Q: What does PBEsol give for cubic CsBaHgBi (space group F-43m) (lattice fixed to that of RbBaHgBi)?
A: The hole mass (harmonic mean over directions) is 0.292 m_e.

Q: What does PBEsol+D3(BJ) give for trigonal ordered CsLaS0.5Se1.5 (space group P3m1)?
A: The hole mass (harmonic mean over directions) is 0.851 m_e.

Q: What does BLYP+U give for KBiF6 (space group R-3) (remark: doubtful)?
A: The hole mass (harmonic mean over directions) is 8.742 m_e.

Q: What does LDA give for rhombohedral ZnGa2SnO6 (space group R3) (+3% [11-20] uniaxial strain) (remark: doubtful)?
A: The hole mass (harmonic mean over directions) is 1.985 m_e.